- antipolar orthorhombic (Pbca) HfO2, clamped to the polar phase's (011) plane at 0% biaxial strain, in its own lowest orientation: r²SCAN+rVV10 (remark: not checked against measurements) pseudocubic lattice parameter, shortest axis 4.991 Å, intermediate edge length of the pseudocubic cell 5.049 Å, longest pseudocubic axis 5.231 Å